Computed values

When cubic intermetallic HfTa2 (space group Fd-3m) is calculated with PBEsol, the D(E) averaged from about 0.2 eV below to about 0.2 eV above E_F is 2.100 states/eV per atom.
We ran PBEsol on orthorhombic ordered Ta0.5Nb0.5Al3 (space group Cmmm) and found that its D(E) averaged from about 0.2 eV below to about 0.2 eV above E_F is 0.136 states/eV per atom, its Hill shear modulus is 110.3 GPa, its Young's modulus E in the Hill approximation is 260.7 GPa, its ν_VRH is 0.182, its polycrystalline longitudinal sound velocity is 6.997 km s⁻¹ and its polycrystalline transverse sound velocity is 4.364 km s⁻¹.
We ran r2SCAN on rhombohedral Fe2OSe (space group R-3m) (lattice parameters set to Cd2OSe values) and found that its D(E) averaged from about 0.2 eV below to about 0.2 eV above E_F is 0.636 states/eV per atom, its mean Fermi speed is 1.799 10⁵ m/s, its spin polarisation of the electronic states near the Fermi level is -50.50 % and its maximum spin magnetic moment on a single atom is 3.555 Bohr magnetons.
We ran optB88-vdW on orthorhombic NbNiSi4 (niobium nickel silicide) (space group F222) and found that its D(E) averaged from about 0.2 eV below to about 0.2 eV above E_F is 0.741 states/eV per atom.
When SrZn2Sb2 (space group P-3m1) is calculated with RPBE+SOC, the D(E) averaged from about 0.2 eV below to about 0.2 eV above E_F is 0.040 states/eV per atom.
We ran revPBE on hexagonal NbTa2CN2 (space group P-6m2) and found that its D(E) averaged from about 0.2 eV below to about 0.2 eV above E_F is 0.390 states/eV per atom.
When tetragonal PrBi2O4Br (space group P4/mmm) (lattice parameters set to PrBi2O4I values) is calculated with r2SCAN, the D(E) averaged from about 0.2 eV below to about 0.2 eV above E_F is 0.297 states/eV per atom, the spin polarisation of the electronic states near the Fermi level is 91.83 % and the maximum spin magnetic moment on a single atom is 1.773 Bohr magnetons.
We ran PBE on tetragonal intermetallic MnAuZn2 (space group P4/mmm) and found that its D(E) averaged from about 0.2 eV below to about 0.2 eV above E_F is 0.441 states/eV per atom, its mean Fermi speed is 5.516 10⁵ m/s, its spin polarisation of the electronic states near the Fermi level is -35.28 % and its maximum spin magnetic moment on a single atom is 2.650 Bohr magnetons.
We ran SCAN on orthorhombic SnSi3CGe3 (space group Amm2) ([010] axis strained by +2%, remaining dimensions unchanged) and found that its D(E) averaged from about 0.2 eV below to about 0.2 eV above E_F is 0.232 states/eV per atom.
We ran PBE on monoclinic intermetallic Co2Ag3Al (space group P2/m) and found that its D(E) averaged from about 0.2 eV below to about 0.2 eV above E_F is 0.991 states/eV per atom, its spin polarisation of the electronic states near the Fermi level is -61.37 % and its maximum spin magnetic moment on a single atom is 1.089 Bohr magnetons.
When a free-standing 2D crystal of CuSnO2 (copper tin oxide) is calculated with PBE+D3(BJ) (remark: doubtful), the D(E) averaged from about 0.2 eV below to about 0.2 eV above E_F is 0.240 states/eV per atom.
We ran optB88-vdW on monoclinic SnSi4C2Ge3 (space group Cm) (-1% uniaxial deformation along [001]) and found that its D(E) averaged from about 0.2 eV below to about 0.2 eV above E_F is 0.054 states/eV per atom.
We ran SCAN on tetragonal Pd5TlAs (palladium thallium arsenide) (space group P4/mmm) (+1% uniaxial deformation along [100]) and found that its D(E) averaged from about 0.2 eV below to about 0.2 eV above E_F is 0.154 states/eV per atom.
We ran PBE+D3(BJ) on trigonal RuSbBr6 (space group P-31m) and found that its D(E) averaged from about 0.2 eV below to about 0.2 eV above E_F is 0.755 states/eV per atom, its spin polarisation of the electronic states near the Fermi level is -76.67 % and its maximum spin magnetic moment on a single atom is 0.621 Bohr magnetons.
We ran r2SCAN on cubic intermetallic YRh2 (space group Fd-3m) (remark: doubtful: the k-mesh, or the interpolation on it, may be too coarse) and found that its D(E) averaged from about 0.2 eV below to about 0.2 eV above E_F is 0.519 states/eV per atom.
When Mg2PdAl (space group F-43m) (on the lattice of Li2PdAl) is calculated with r2SCAN, the D(E) averaged from about 0.2 eV below to about 0.2 eV above E_F is 0.222 states/eV per atom and the mean Fermi speed is 10.76 10⁵ m/s.